First-principles data

Compound; Symmetry; Case; Theory; Result; measured
PbTi2O5; Pbam; temperature: 300, mass of: Pb, mass: 56.0; Boltzmann equation in the hybrid HSE06, with Pb's mass set to 56; "mean lattice thermal conductivity at 300 K by the Boltzmann equation in HSE06, with one element's mass changed 2.66 W/(m K); lattice thermal conductivity in its best direction at 300 K by the Boltzmann equation in HSE06, with one element's mass changed 3.25 W/(m K); lattice thermal conductivity in its worst direction at 300 K by the Boltzmann equation in HSE06, with one element's mass changed 2.25 W/(m K); ratio of the best direction's lattice thermal conductivity to the worst's at 300 K by the Boltzmann equation in HSE06, with one element's mass changed 1.45; mean lattice thermal conductivity with one isotope of each element at 300 K by the Boltzmann equation in HSE06, with one element's mass changed 2.67 W/(m K); mean width of the phonons, as a share of their frequency, at 300 K by the Boltzmann equation in HSE06, with one element's mass changed 5.28 %"; -
Zn16SnP12; C2/c; temperature: 300; r²SCAN; lattice thermal conductivity along c at 300 K by the Boltzmann equation in r2SCAN 0.68 W/(m K); -
CaCu4P2; R-3m; -; r²SCAN; formation energy -0.48 eV/atom; -
Mg2Hg2Te3I2; I-4m2; scheme: MBD-FI, parts: layers; HSE06+TS (on r²SCAN+rVV10's structures); exfoliation energy in HSE06+TS 13.2 meV/Å²; -
ZrSi; F-43m; -; r²SCAN+rVV10; formation energy 0.38 eV/atom; ZrSi (phase not stated): formation enthalpy -148 kJ/mol, or -0.767 eV/atom
Ba3MgTe2S3; P6_3/mcm; (21-30) slab; r²SCAN+rVV10; work function 2.87 eV; -
RbKZn3Te4; Ima2; (100) surface; r²SCAN+rVV10; surface energy 0.30 J/m2; -
chalcopyrite ZnSnN2; -; -; r²SCAN+rVV10; magnetic moment 0.00 μB/atom; -
ZnRh2O4 spinel; -; -; r²SCAN; "mean linear thermal expansion at 300 K in the full quasi-harmonic approximation by r2SCAN 5.3 10⁻⁶/K; share of the positive part of the expansion at 300 K that modes with a negative Grüneisen parameter cancel, by r2SCAN 3 %; ratio of the lattice thermal conductivity to the linear expansion at 300 K in r2SCAN 10.22 MW/m"; -
Ac3C4; Cmmm; -; r²SCAN; "shear modulus 48 GPa; Young's modulus 119 GPa"; -
KNbTe2; P6_3/mmc; -; r²SCAN; "shear modulus 28 GPa; Young's modulus 70 GPa"; -
ZrTiRu3RhAlSi; R3m; -; HSE06; theoretical band gap 0.51 eV; -